Computed values

| Compound | Symmetry | Method | Remark | Energy of formation [eV/atom] | measured |
|---|---|---|---|---|---|
| Ca4CdSn2 | R-3m | MS1 | doubtful: it includes the strain energy of another functional's geometry | -0.6 | - |
| silver indium selenide | Fd-3m, No. 227 | PET-MAD-S 1.6 (machine-learned potential) | - | -0.5 | AgInSe2 (I-42d): formation enthalpy = -241.8 kJ/mol, or -0.6265 eV/atom |
| Bi4Ta2O11 | P-1 | PBEsol | - | -2.0 | - |
| Al4CuRu | C2/m, No. 12 | HSE06 | doubtful: it includes the strain energy of another functional's geometry | -0.5 | - |
| CdHgMg2SeTe3 | Pm, No. 6 | PBEsol | - | -0.6 | - |
| MgFe2O4 | Imma | vdW-DF-cx | doubtful: it includes the strain energy of another functional's geometry | -1.9 | MgFe2O4 (Fd-3m): formation enthalpy = -1427.7 kJ/mol (298 K) |
| ordered NaBr0.5I0.5 | P4/mmm, No. 123 | HSE06 | - | -1.6 | - |
| PbSe3 | P21/m | r2SCAN+rVV10 | - | -0.2 | - |
| bismuth dioxide | I41/amd, No. 141 | MACE-MPA-0 (machine-learned potential) | - | -1.2 | - |
| Au5Si3 | P4/mmm, No. 123 | r2SCAN+SOC | doubtful: it includes the strain energy of another functional's geometry | 0.2 | - |
| FeMo4Nb5 | P4/mmm, No. 123 | MS-PBEl | doubtful: it includes the strain energy of another functional's geometry | -0.1 | - |
| CoFeRh8 | Cmmm, No. 65 | PBEsol | - | 0.0 | - |
| BaCu | Pnma, No. 62 | PBEsol | - | 0.0 | - |
| CoRhZr2 | R-3m, No. 166 | PBEsol | - | -0.5 | - |
| AuCoS2 | P63/mmc, No. 194 | PBEsol | - | -0.4 | - |
| CH4As2Te | P21/c, No. 14 | LDA | doubtful: it includes the strain energy of another functional's geometry | 0.6 | - |